Computed values

formula & symmetry & system & method & remark & result \\
\hline
GaAs & F$\bar{4}$3m & ordered alloy formed by replacing 1 out of every 8 As atoms with C, neutral Ga8As7C cell of symmetry F-43m, in tension along [111], other stresses relaxed & r²SCAN & - & shortest Ga–As bond length at peak stress among bonds present in the unstrained crystal 2.44 angstrom; longest Ga-As distance at maximum stress among pairs that are neighbours in the undeformed lattice 2.95 angstrom; shortest Ga–C bond length at peak stress among bonds present in the unstrained crystal 2.05 angstrom; longest Ga-C distance at maximum stress among pairs that are neighbours in the undeformed lattice 2.21 angstrom \\
an isolated pair of neutral F and Ir atoms & - & lowest electronic state found, spin-unrestricted & scalar-relativistic r2SCAN & - & number of spin-up minus spin-down electrons with the atoms 0.2 Å apart 0.00; number of spin-up minus spin-down electrons with the atoms 0.25 Å apart 0.00; number of spin-up minus spin-down electrons with the atoms 0.3 Å apart 2; number of spin-up minus spin-down electrons with the atoms 0.35 Å apart 2; number of spin-up minus spin-down electrons with the atoms 0.4 Å apart 2; number of spin-up minus spin-down electrons with the atoms 0.45 Å apart 2 \\
interstitial Cl in non-crystalline In-Ga oxide of metal ratio In:Ga = 3:1 & - & at a site where it rests at charge -1 as a chloride ion, with Cl bonded to In at 2.59 Å, In at 2.61 Å, In at 2.69 Å, In at 2.95 Å, Fermi level at the conduction band minimum, against ½Cl2 & HSE06 & a learned potential made the glass; not checked against measurements; one site in one model; includes a lasting rearrangement of the glass & ΔE$_f$ (charge -1) -0.38 eV \\
a-SiOₓ (x = 1.75, Si$_{40}$O$_{70}$ model) & - & one H2O molecule & transition-state theory on rev-vdW-DF2 on r2SCAN+rVV10 geometries & not checked against measurements; the glass is a bond-switching model; may hold only below about 10^3 Pa; uncertain by an order of magnitude or more; a real film may be far more permeable & common logarithm of the infinite-dilution permeability in mol m⁻¹ s⁻¹ Pa⁻¹ at T = 25 °C (median of 5 supercells) -24.2 \\
wurtzite AlN with In on 4.17% of the cation sites and Gd on 4.17% of the cation sites & - & stress-free, one quasi-random Al44In2Gd2N48 cell, single domain & PBEsol & the same calculation in r2SCAN+rVV10 missed its lab check & piezoelectric coefficient d$_{33}$ 6.8 pm/V; piezoelectric coefficient d$_{31}$ -2.9 pm/V; piezoelectric coefficient d$_{15}$ -3.7 pm/V; effective piezoelectric coefficient d33,f of a clamped film along c 4.87 pm/V \\
an isolated pair of neutral Si and Pd atoms & - & lowest electronic state found, classical scattering by the repulsive part of the potential, by centre-of-mass energy & scalar-relativistic LDA & not checked against measurements & diffusion cross-section Q⁽¹⁾ at E = 100 eV 3.56 Å²; diffusion cross-section Q⁽¹⁾ at E = 300 eV 2.25 Å²; diffusion cross-section Q⁽¹⁾ at E = 1000 eV 1.14 Å²; diffusion cross-section Q⁽¹⁾ at E = 3000 eV 0.551 Å² \\
bare (0001) face of ruthenium & - & reaction Hf(NO3)4 → HfN4O12* (with its ring open) at a full inhibitor layer of butanethiol (bound by BuSH → C4H9S* + ½ H2; 5.7 per nm²), less one molecule per cell,, 1.57 nm² cell, gas at 10 Pa & transition-state theory on optB88-vdW//r2SCAN+rVV10 & not checked against measurements; from a constrained structure, not a true saddle; the adsorbed precursor is ionized, so this holds only at about one per cell; the inhibitors move aside, over an unknown barrier; the top may be a constrained point on the way into the layer; with estimated vibrations & log10 of the rate constant from the adsorbed state in s⁻¹ at 250 °C 12.4 \\
N–Sn pair (neutral atoms, isolated) & - & lowest electronic state found, head-on collision, by centre-of-mass energy & scalar-relativistic MP2 & not checked against measurements & closest-approach distance at 1 eV 1.511 angstrom; closest-approach distance at 3 eV 1.446 angstrom; closest-approach distance at 10 eV 1.313 angstrom; closest-approach distance at 30 eV 1.130 angstrom; closest-approach distance at 100 eV 0.881 angstrom; closest-approach distance at 300 eV 0.658 angstrom \\
InGaZnO$_4$ with an amorphous structure & - & O atom (bonded to 4 Zn; 3.18 Å from the defect) at an O vacancy (charge 0; the missing O was bonded to 2 In and 2 Zn; nearest metals In at 1.7 Å, Zn at 1.8 Å, In at 2.4 Å, Ga at 3.0 Å and Zn at 3.5 Å) & LAK on r2SCAN geometries & such values missed their lab check; a learned potential made the glass; includes a lasting rearrangement of the glass & ¹⁷O quadrupolar coupling constant C_Q 2.25 MHz \\
surface decomposition of SiCl$_4$* to SiCl$_3$* + Cl* on the Si termination of NiSi$_2$(111) & - & - & harmonic transition-state theory on optB88-vdW//rev-vdW-DF2 & the same calculation in rev-vdW-DF2 missed its lab check on barriers & log10 of the forward rate coefficient in s⁻¹ at 200 °C 5.8; log10 of the forward rate coefficient in s⁻¹ at 300 °C 7.0; log10 of the forward rate coefficient in s⁻¹ at 400 °C 7.8; log10(k$_{rev}$/s⁻¹) at 300 °C, per site at unit coverages -2.5; reactive sticking coefficient at 300 °C (log10) -4.6 \\
amorphous In-Ga oxide (In:Ga = 1:1) & - & H atom (of a hydroxyl; nearest O at 1.001 and 1.61 Å; its O has Ga at 1.98 Å (which has 5 O), Ga at 2.04 Å (5 O), In at 2.44 Å (5 O)) at interstitial H (charge -1; as a hydroxyl; nearest metals Ga at 2.4 Å, Ga at 2.5 Å, Ga at 2.5 Å, Ga at 2.8 Å and In at 2.9 Å) & LAK on r2SCAN geometries & such values missed their lab check, which had only other elements; a learned potential made the glass; it may ionize in a larger cell; metals trap two of the electrons, and in HSE06 such forms are almost never as stable as charge +1; includes a lasting rearrangement of the glass & C_Q(²H) 0.183 MHz; η (EFG) 0.04 \\
amorphous In-Ga-Zn oxide (In:Ga:Zn = 10:1:1) & - & O atom (bonded to 4 In; 2.74 Å from the defect) (the lower in coupling of 2 such) at an O vacancy holding one H (charge +1; as H on metal; the missing O was bonded to 4 In; nearest metals In at 2.2 Å, In at 2.2 Å, In at 2.3 Å, In at 2.3 Å and In at 3.4 Å) & HSE06 on r2SCAN geometries & such values missed their lab check; a learned potential made the glass & ¹⁷O quadrupolar coupling constant C_Q -1.57 MHz \\
gaseous Zn(OSiMe3) & - & name: (trimethylsiloxo)zinc & ωB97M-V//ωB97X-D3(BJ) & not checked against measurements & vertical IE 8.58 eV; IE_ad (rearranged cation structure) 6.01 eV; E(neutral) − E(anion) with both at the neutral equilibrium geometry 1.69 eV; electron affinity (adiabatic) 1.97 eV; negative-ion vertical detachment energy 2.37 eV \\
hydrolytic cleavage of the hafnium–oxygen bond of the HfO$_2$ model compound Hf(OH)$_2$F-OHf(OH)$_3$ by H$_3$O⁺ in aqueous acid & - & 3 further explicit waters, etchant at 1 mol/L, hydrolysis & PBE0-D3(BJ)/SMD//B3LYP-D4 & this method missed its lab check; the change with temperature is unreliable; the metal has fewer neighbors than in many solids, so may react far more easily than its film; the metal may hold too few waters; ωB97M-V's barriers on metals are below measured ones; forms with a further bridge, which can be much lower, were left out & base-10 logarithm of the per-bond Eyring rate in s⁻¹ at 80 °C and an etchant concentration of 1 mol L⁻¹ 4.1; base-10 logarithm of the per-bond Eyring rate in s⁻¹ at 160 °C and an etchant concentration of 1 mol L⁻¹ 5.5 \\
gas-phase reaction Hhfac → CF3CCC(CF3)O + H2O & - & Hhfac: hexafluoroacetylacetone (enol), hfac: hexafluoroacetylacetonate & CCSD(T)//PBE0-D3(BJ) & not checked against measurements & 298 K enthalpy of reaction 190.4 kJ mol⁻¹ \\
gas-phase ion-pair formation e⁻ + BEtCl → BEt⁺ (rearranged) + Cl⁻ + e⁻ & - & - & ωB97M-V//ωB97X-D3(BJ) & not checked against measurements & 0 K thermochemical limit for the reaction 8.97 eV \\
amorphous Al$_2$O$_3$ with 7.2 OH/nm² & - & reaction O-H* + MoCl5 → O-MoCl4* + HCl at a full inhibitor layer of butanoic acid (bound by nPrCOOH + OH* → C4H7O2* + H2O; 4.5 per nm²), less one molecule per cell,, 1.11 nm² cell & optB88-vdW//r2SCAN+rVV10 & not checked against measurements; a surface atom is drawn up, over an unknown barrier; one patch of a glass that a learned potential made; the reference layer relaxed to a lower form; the separated products may be too high; the slab has a lower form & energy of the separated products relative to the separated reactants -0.22 eV \\
gaseous Si(CH2)(CH3)2(N(CH3)2) & - & - & ωB97M-V//ωB97X-D3(BJ) & - & GS spin multiplicity 2 \\
GaN (wurtzite), Yb content 16.7% of cation sites & - & stress-free, one quasi-random Ga40Yb8N48 cell & r2SCAN+rVV10 & - & mean Z* of Ga normal to the c axis 2.67 e; mean transverse (Born) effective charge Z*$_T$ of Ga for displacement and polarization along c 2.77 e; mean Z* of Yb normal to the c axis 2.93 e; mean transverse (Born) effective charge Z*$_T$ of Yb for displacement and polarization along c 3.27 e; mean Z* of N normal to the c axis -2.71 e; mean transverse (Born) effective charge Z*$_T$ of N for displacement and polarization along c -2.86 e \\
amorphous Ta$_2$O$_5$ with 4.7 OH/nm² & - & reaction O-H* + MoO2(acac)2 → O-MoO(OH)(acac)2* (MoO2(acac)2 = bis(acetylacetonato)dioxomolybdenum), 1.27 nm² cell & r2SCAN+rVV10 & not checked against measurements; one patch of a glass that a learned potential made; the slab has a lower form & final-state energy with products adsorbed, relative to reactants at infinite separation -0.99 eV \\
amorphous HfO2 with 6.7 OH per nm² & - & Si atom (bonded to 4 F, and to 2 O of the surface) of intact adsorbed SiF4, coverage 0.84 per nm² & r2SCAN ΔSCF on r2SCAN+rVV10 geometries & not checked against measurements; one small patch, and a learned potential made the glass & shift in Si 2p3/2 core ionisation energy relative to silicon attached to 4 F in SiF$_4$ gas -3.88 eV; initial-state Si 2p3/2 chemical shift referenced to Si bonded to 4 F atoms in the free SiF$_4$ molecule -1.81 eV; final-state term of ΔBE(Si 2p3/2) vs. gas-phase SiF$_4$ (reference Si bonded to 4 F) -2.07 eV \\
fcc Cu Σ11 (113)[1$\bar{1}$0] symmetric tilt grain boundary containing Ni solute & - & substituting on the most compressed Cu site, one solute atom per 0.85 nm² & r²SCAN & this method missed its lab check & solute segregation energy, referenced to a substitutional site in bulk Cu (negative values favour segregation) 0.02 eV \\
a regular O atom near the interface of amorphous SiO2 on amorphous InGaZnO4 (model 2) & - & 1.7 Å into the amorphous SiO2 from interface 1, total charge +1, reaction: O-H → H on another O, sought towards the channel's middle & r2SCAN + transition-state theory with a kT/h prefactor & one path at one site in one model; not checked against measurements & log10 of the ZPE-corrected reverse rate constant in s⁻¹ at 125 °C -0.5; log10 of the ZPE-corrected reverse rate constant in s⁻¹ at 400 °C 5.2 \\
the reaction CH2C(NH)NH2* → CH2C(N)NH2* + H* on Ni/Si-terminated NiSi(111) & - & - & optB88-vdW//rev-vdW-DF2 & the same calculation in rev-vdW-DF2 missed its lab check & forward barrier E$_a$,fwd, referenced to the adsorbed reactant 1.11 eV \\